Task: estimate the r²SCAN on r²SCAN+rVV10 geometries result for a free-standing (100) slab of polar orthorhombic (Pca21) Hf0.5Zr0.5O2 with 6 cation layers (polar axis along c, alternating Hf and Zr planes, 2 H2O adsorbed per 26 Å² surface cell on each side) (remark: the same calculation in r2SCAN+rVV10 missed its lab check).
Answer: surface energy (mean of both faces, relative to the crystal and free H2O at 0 K) -0.12 J/m²

Q: What does HSE06 on r²SCAN+rVV10 geometries give for a free-standing (100) film of 6 cation layers cut from polar orthorhombic (Pca21) HfO2 (polar axis c, with 2 NH3 taken up on each face per 25 Å² cell) (remark: not checked against measurements; it may have no barrier to the lower form; only metastable)?
A: The surface energy (mean of both faces, relative to the crystal and free NH3 at 0 K) is 0.60 J/m².